r2SCAN meta-GGA predicts that NiSe (F-43m, No. 216) has a formation enthalpy of -0.2 eV per atom. Experimentally, NiSe (phase not stated) has a formation enthalpy of -14.1 kcal/mol (298 K).
r2SCAN meta-GGA gives LuBi3O6 (I-42m, No. 121) a formation enthalpy of -1.9 eV per atom.
r2SCAN meta-GGA gives AgWO4 (P-1, No. 2) a formation enthalpy of -1.6 eV per atom.
r2SCAN+rVV10 predicts that Ta11W5Pb (P4/nmm) has a formation enthalpy of 0.0 eV per atom.